When beta-Al2TiO5 (Cmcm) is calculated with DFT-HSE06, the static dielectric constant is 14.5. When LaY3O6 (Ia-3) is calculated with DFT-HSE06, the static dielectric constant is 14.7. We ran DFT-r2SCAN on monoclinic ordered In0.5GaAl0.5O3 (P21/m) and found that its static dielectric constant is 10.4. When monoclinic CaYO2(O2) (Cm) is calculated with r²SCAN, with HSE06's ε∞, the static dielectric constant is 9.0. When orthorhombic Al2SnO5 (Cmcm) is calculated with DFT-r2SCAN, the static dielectric constant is 15.7. We ran DFT-HSE06 on orthorhombic LaYO3 (Pnma) and found that its static dielectric constant is 39.9. Measurements on LaYO3 (Pnma) find a static permittivity of 29 (film, La2O3 and Y2O3 combined 1:1). We ran DFT-HSE06 on orthorhombic Ti3W2O12 (Pbcn) and found that its static dielectric constant is 26.7. When rhombohedral Sr2La2O5 (R-3m) is calculated with DFT-r2SCAN, the static dielectric constant is 22.9. When hexagonal Sc2Si3O9 (P63/mcm) is calculated with DFT-r2SCAN, the static dielectric constant is 10.0. When Ca7MgPt24O48 (Cmmm) is calculated with DFT-r2SCAN, the static dielectric constant is 15.0. We ran DFT-r2SCAN on tetragonal Hf3GeO8 (I-42m) and found that its static dielectric constant is 22.2. When InVO4-I is calculated with DFT-HSE06, the static dielectric constant is 9.7. When TeO3 (R-3c) is calculated with DFT-HSE06, the static dielectric constant is 11.9. When Pb2P2O7 (P-1) is calculated with DFT-HSE06, the static dielectric constant is 28.4. We ran DFT-r2SCAN on cubic CaY2O4 (Fd-3m) and found that its static dielectric constant is 12.6. When triclinic Ag4Hg3Sn2Se9 (P1) is calculated with DFT-r2SCAN, the static dielectric constant is 18.0.